Computed values

1. GdYO2Cl2 (P4mm): DFT-r2SCAN electron density-of-states effective mass 38 m_e, effective density of states at the conduction band edge at 300 K 5.8e+21 cm⁻³, gap to the next-higher conduction band in the same spin channel 0.00 eV, hole mass 1.9 m_e, hole DOS mass m_dh 6.3 m_e, effective valence band density of states (300 K) 3.9e+20 cm⁻³
2. Er₅Si₄ (P2₁/c): DFT-r2SCAN average Bader charge of Er 1.46 e, average Bader charge of Si -1.83 e
3. Y2Zr2N3 (C2/m): DFT-r2SCAN ratio of absorption cross-section to particle volume for a small sphere suspended in water at wavelengths of 400 to 700 nm 23 μm²/μm³, ratio of absorption cross-section to particle volume for a small sphere suspended in water at wavelengths of 700 to 1350 nm 8.2 μm²/μm³
4. CrMn₂Li₂O₆ (P2₁): r2SCAN+U computed band gap E_g 1.49 eV
5. Pd₁₂Fe₃Cr (P4/mmm): DFT-r2SCAN average QTAIM atomic volume of Cr 10.9 Å3, average QTAIM atomic volume of Fe 10.8 Å3, average QTAIM atomic volume of Pd 15.7 Å3
6. Rb3YPu2Te6 (C2/m): r2SCAN+rVV10 E_form -1.52 eV/atom
7. SnAu₂Ba₂ (Immm): DFT-r2SCAN volume 30.5 A^3/atom
8. Ba₄Te₂I₃ (P3̄m1): r2SCAN+rVV10 volume 45.2 A^3/atom